Calculated properties

C2Ge2Si3Sn (Fmm2), (110) facet, 12.3 Å slab | BEEF-vdW | electron affinity 4.59 eV
Br6HgRbSc (P312), (11-20) facet, 3.5 Å slab | HSEsol | electron affinity 3.34 eV
S4TeZr, neutral tellurium-site vacancy in a sheet, 36-atom host supercell | LDA | electron affinity 6.68 eV
SrCaHgAs2 (Cmc21), (110) surface, 12.7 Å film | WC | electron affinity 2.56 eV
RhNbO4, (001) film, about 13 Å thick (on the ordered crystal's own axes) | PBEsol | electron affinity 5.64 eV
S4SeSr5 (C2/m), (100) facet, 18.4 Å slab | PBEsol | electron affinity 2.50 eV
Rb2TiBr4I2 (C2/m), (010) surface, 3.7 Å film | HSE06 | electron affinity 4.18 eV
MgO6Ti3 (R-3), (11-20) facet, 5.2 Å slab | r2SCAN+rVV10 | electron affinity 3.81 eV
NbNiO4 (I41md), (110) facet, 9.3 Å slab | HSE06 | electron affinity 7.11 eV
Cs3BAs2 (C2/c), (110) surface, 20.2 Å film | LDA | electron affinity 1.56 eV
Pb4SSe2Te (R3m), (11-20) facet, 4.3 Å slab | HSE03 | electron affinity 3.14 eV
Cd2OSe (Cmc21), (100) surface, 9.3 Å film | r2SCAN+D3(BJ)-ATM | electron affinity 4.63 eV
Ba4Br5Sb (C2/m), (110) facet, 4.7 Å slab | PBEsol | electron affinity 2.94 eV
dittmarite-type H2KMnO5P, (100) facet, 11.3 Å slab | r2SCAN (remark: not the ground state) | electron affinity 1.64 eV
AlLiP2S6, lead substituting for phosphorus in a sheet, on 1 of 8 sublattice sites | optB88-vdW | electron affinity 6.00 eV
AlB2Ga2P5 (Cm), (010) facet, 7.1 Å slab | HISS | electron affinity 4.23 eV
C3Ca3Se (P-6m2), (11-20) facet, 8.1 Å slab | LDA | electron affinity 2.61 eV
GaIn3Se3Te, two-dimensional (2D) nanosheet | PBEsol+D3(BJ) (remark: doubtful) | electron affinity 4.37 eV
AsCuMg, thin (11-20)-oriented layer, thickness t ≈ 8 Å (ordered-cell indices), Zn substitution at the outermost Mg sites | PBEsol | electron affinity 4.51 eV
AcPtI, Br substituting for I in a sheet, 5.56% Br | HSE06 | electron affinity 3.98 eV
BaO8SrW2 (I-4m2), (100) facet, 7.8 Å slab | r2SCAN+rVV10 | electron affinity 2.35 eV
Hf3ZrTiSe10 (Cm), sheet, 2 layers | HSE06+D3 | electron affinity 5.05 eV
YbBr2 (Pnnm), (010) surface, 10.1 Å film | r2SCAN+D4 (remark: 4f levels left out) | electron affinity 2.65 eV
LaN2OTa (Pmc21), (010) facet, 11.3 Å slab | r2SCAN | electron affinity 3.35 eV